[HSE06 ΔSCF on r2SCAN geometries] 4H-SiC, V_C-P_C associate, 4H polytype, charge -1, on the C site with 4 Si at 1.88 to 1.90 Å, atom: Si with 2 C at 2.23 to 2.29 Å, 1 P at 2.28 Å and 3 Si at 2.30 to 2.46 Å, 2.3 Å from the defect (remark: such values missed their lab check; the frozen core may make Si's shifts 10 to 20% too large): silicon 2p core-electron binding energy minus its value at the same site in the defect-free lattice = -1.22 eV, Si 2p core-level shift with respect to the site-averaged pristine bulk value = -1.24 eV
[ωB97M-V//ωB97X-D3(BJ)] I⁻ + Cl channel of DEA to gaseous ICl (remark: not checked against measurements): 0 K thermochemical threshold energy = -0.89 eV
[DFT (r2SCAN)] a-InGaZnO4 (cooling rate 270 K/ps), Zn atom (bonded to 4 O at 1.93 to 2.16 Å), defect-free, quenched sample 1 (remark: such values missed their lab check; a learned potential made the glass; the sign means little, as η is near 1): electric quadrupole interaction constant C_Q(⁶⁷Zn) = -31.0 MHz, EFG asymmetry parameter η = 1
[rev-vdW-DF2//r2SCAN+rVV10] α-cristobalite SiO2(101) with 4.9 single silanols per nm², reaction O-H* + MgCp2 → O-Mg(C5H5)* + CpH (first ligand exchange), 1.63 nm² cell (remark: not checked against measurements): adsorption energy before reaction, E(adsorbed) − E(separated) = -0.73 eV, ΔE_rxn from the separated reactants to the separated products = -0.40 eV, E(separated products, best site found) − E(separated reactants) = -0.86 eV, energy change from separated reactants to products still adsorbed on the surface = -0.98 eV, E_des of the gaseous product = 0.58 eV
[ωB97X-D3(BJ)] the gas-phase ligand exchange NbI5 + AlH(CH3)2 → NbHI4 + Al(CH3)2I: newly formed Nb–H bond distance in product 1 = 1.69 Å, Nb-H Mayer BO (bond formed, product 1) = 0.92, Hirshfeld atomic charge of niobium in product 1 = 0.45 e, r_Al–I (new bond in product 2) = 2.47 Å, MBO(Al–I) for the new bond in the second product = 1.13, Hirshfeld atomic charge of Al in the second reaction product = 0.53 e
[HSE06 ΔSCF on r2SCAN+rVV10 geometries] hydroxylated α-Al2O3(0001), with 15.3 bridging OH per nm², Si atom (bonded to 3 Cl and Si) of intact adsorbed Si2Cl6, coverage 0.73 per nm² (remark: not checked against measurements; partly dissociated, with a bond stretched by over 18%; a bond of the surface opens): Si 2p3/2 binding energy shift relative to Si bonded to 3 Cl and Si in gas-phase Si2Cl6 = -2.77 eV
[rev-vdW-DF2] elementary step SiBr2N(CH3)2* + * → SiBrN(CH3)2* + Br* on tetragonal WSi2(112) with Si termination (remark: not checked against measurements): reaction energy with each species adsorbed separately = -0.18 eV
[transition-state theory on r2SCAN+rVV10] amorphous MoO3 with 4.1 OH per nm² (a model of molybdenum's native oxide), HfCl4 adsorbed on a full inhibitor layer of acetic acid (bound by AcOH + OH* → C2H3O2* + H2O; 4.1 per nm²), less one molecule per cell,, 1.46 nm² cell (remark: not checked against measurements; a better pose may have been missed; a structure isn't fully relaxed; one patch of a glass that a learned potential made; the reference layer relaxed to a lower form; with estimated vibrations): molecular desorption activation energy from the local Arrhenius slope at 250 °C = 1.09 eV, log10 A (s⁻¹), molecular desorption, 250 °C = 17.8, decadic logarithm of the molecular desorption rate constant in s⁻¹ at 150 °C = 4.8, decadic logarithm of the molecular desorption rate constant in s⁻¹ at 250 °C = 7.3, decadic logarithm of the molecular desorption rate constant in s⁻¹ at 350 °C = 9.0
[transition-state theory on r2SCAN+rVV10 (no better than guessing on published processes)] bare Cu(111) vs. β-Si3N4(0001) (6.0 nm⁻² OH, 6.0 nm⁻² NH), initial uptake of HfI4 with no inhibitor, precursor at 10 Pa (remark: this method missed its lab check on sticking probabilities; first steps on ideal surfaces, not a film's selectivity; the limits are for a further step that takes 1 s or no time; the slab has a lower form; this approach missed its lab check on selectivity; uptake on Cu(111) may be too high; uptake on hydroxylated Si3N4 may be too low): lower bound of log10 of the Cu(111)-to-hydroxylated-Si3N4 uptake-rate ratio at 150 °C = 0.0, upper limit of lg of the ratio of uptake rates, Cu(111) over hydroxylated Si3N4, at 150 °C = 5.7
[PBE0-D3(BJ)//ωB97X-D3(BJ)] F⁻ formation from gaseous PtF4 by electron-induced ion-pair dissociation, leaving PtF3⁺ (remark: not checked against measurements; a ground state's spin is unsure): 0 K thermochemical threshold energy = 11.35 eV
[r2SCAN ΔSCF on r2SCAN+rVV10 geometries] bare (100) face of TiN, surface Ti atom (bonded to 5 N, and to C of the adsorbate; 0.1 Å below the adsorbate-free surface's top heavy atom; one of 2 alike) beside intact adsorbed benzaldehyde, coverage 0.86 per nm² (remark: its lab check passed, but had no case like this): titanium 2p3/2 core-electron binding energy shift (ΔCEBE) from the same level in the substrate = 0.16 eV, initial-state contribution to the Ti 2p3/2 core-level shift relative to the substrate peak = 0.25 eV, final-state component of the Ti 2p3/2 CLS (referenced to the substrate line) = -0.09 eV
[LAK on r2SCAN geometries] amorphous indium gallium zinc oxide with an atomic ratio of In:Ga:Zn = 2:1:2, O atom (bonded to 1 In, 1 Ga and 1 Zn; 3.20 Å from the defect) at an O vacancy holding one H (charge +1; as H on metal; the missing O was bonded to 2 Ga and 1 Zn; nearest metals Ga at 1.8 Å, Zn at 2.1 Å, Ga at 2.3 Å, Zn at 2.9 Å and In at 3.2 Å) (remark: such values missed their lab check; a learned potential made the glass): ¹⁷O NMR quadrupolar coupling parameter C_Q = 3.75 MHz
[r2SCAN + harmonic transition-state theory] CoSi (space group P2_13), migration of the F interstitial, under 1 bar each of HF and H2, as if the solution stayed dilute and no compound formed (remark: not checked against measurements): log₁₀[Φ/(atoms m⁻¹ s⁻¹)] at 100 °C = -66.7, log₁₀[Φ/(atoms m⁻¹ s⁻¹)] at 400 °C = -28.9, log₁₀[Φ/(atoms m⁻¹ s⁻¹)] at 800 °C = -11.3
[HSE06-D3//r2SCAN+rVV10] HBr on the (001) face of fluorinated monoclinic HfO2 with 7.6 bridging F/nm², coverage 0.95 per nm², reacted: split into Br (on Hf) and H (on O), 1 Br-H bond opened (remark: not checked against measurements; one of several forms of this termination; the surface is metastable, as it has a lower form; other products may be lower): adsorption energy with surface reaction, referenced to the gas-phase molecule (exothermic negative) = -1.51 eV
[transition-state theory on optB88-vdW//r2SCAN+rVV10] bare W(110), bis(tert-butylimido)bis(dimethylamido)molybdenum adsorbed on a full inhibitor layer of butylphosphonic acid (bound by BuPO3H2 → PC4H10O3* + ½ H2; 5.4 per nm²), less one molecule per cell,, 1.48 nm² cell, gas at 10 Pa (remark: not checked against measurements; the reference layer relaxed to a lower form; with estimated vibrations): common logarithm of the fraction of sites occupied by the intact molecule at equilibrium at 250 °C, disregarding reactions = -7.7
[a collision-limit estimate on PBE0-D3(BJ)] gas-phase reaction Sn(OiPr)2 → Sn(OiPr) + OiPr (remark: not checked against measurements): upper-limit estimate of log10(k∞ / s⁻¹) at T = 200 °C = -17.2, upper-limit estimate of log10(k∞ / s⁻¹) at T = 300 °C = -10.8, upper-limit estimate of log10(k∞ / s⁻¹) at T = 400 °C = -6.2
[scalar-relativistic Hartree-Fock] isolated neutral Ar–Cu atom pair, lowest electronic state found, relative to the separate atoms (remark: not checked against measurements): interaction energy at a separation of 0.5 Å = 1007.0 eV, interaction energy at a separation of 0.6 Å = 545.3 eV, interaction energy at a separation of 0.7 Å = 301.1 eV, interaction energy at a separation of 0.8 Å = 176.9 eV, interaction energy at a separation of 0.9 Å = 110.3 eV, interaction energy at a separation of 1 Å = 71.75 eV
[hybrid DFT (HSE06)] B2 LuIr (space group Pm-3m), r2SCAN structure: ρ₀λ product (constant mean free path approximation) = 21.9 ×10⁻¹⁶ Ω m²
[transition-state theory with Eckart tunneling on ωB97M-V//ωB97X-D3(BJ)] vapor-phase conversion of WCl6 to W(N(CH3)2)Cl5 by protonolysis with HN(CH3)2 (byproduct HCl) (remark: this method missed its lab check on rates): log10 k at 100 °C (high-pressure limit, k in cm³ molecule⁻¹ s⁻¹) = -24.5, log10 k at 200 °C (high-pressure limit, k in cm³ molecule⁻¹ s⁻¹) = -22.4, log10 k at 300 °C (high-pressure limit, k in cm³ molecule⁻¹ s⁻¹) = -21.0, log10 k at 400 °C (high-pressure limit, k in cm³ molecule⁻¹ s⁻¹) = -20.0
[ωB97M-V//ωB97X-D3(BJ)] gas-phase dissociation CoCl2(NHMe2)⁻ (in loosely held pieces) → CoCl(NHMe2)⁻ (as loosely held pieces) + Cl (remark: not checked against measurements): dissociation energy at 0 K = 5.31 eV
[DFT (r2SCAN)] N on O's site in a stack of monoclinic HfO2(001) between Ti3AlC(001) electrodes, 8.7 Å from the electrode's outer plane at interface 1, in the monoclinic HfO2, at a site bonded to 3 Hf, 7.5×10¹³ per cm² (remark: one site in one model): formal charge state of the defect at the electrode's EF = -1 e, number of electrons the electrode gains from the defect, from Bader analysis = -0.16, nitrogen Bader charge = -1.68 e, nearest-neighbor distance of the N atom, to Hf = 1.98 Å
[DFT-PBEsol] polar orthorhombic (Pca21) HfO2 with Sn on 6.25% of the cation sites and uncompensated vacancies on 1.56% of the O sites, stress-free, one quasi-random Hf30Sn2O63 cell, single domain, axis 1 the long one and 3 along the polarization as counted from fluorite (remark: not checked against measurements): d33 = -1.8 pm/V, d31 = -3.7 pm/V, d32 = -2.2 pm/V, d15 = -3.4 pm/V, d24 = 7.4 pm/V, d33,f of a substrate-clamped film along the c axis = -3.54 pm/V
[r2SCAN+rVV10] clean Mo(110), full inhibitor layer of benzotriazole (bound by benzotriazole → C6H5N3*), 1.54 nm² cell, 2.0 molecules per nm² (remark: this method missed its lab check on layers' densities and losses; sensitive to the site): mean ΔE_rxn per molecule = -6.03 eV, re-adsorption reaction energy of the least strongly bound molecule = -5.88 eV
[hybrid DFT (HSE06)] Gd-substituted m-phase Hf0.5Zr0.5O2 (P21/c) with a Gd cation fraction of 18.8% and a compensating O-vacancy fraction of 4.69%, stress-free, one quasi-random Hf13Zr13Gd6O61 cell (remark: not checked against measurements; 4f levels left out): computed VBM–CBM gap (counting any defect levels) = 5.33 eV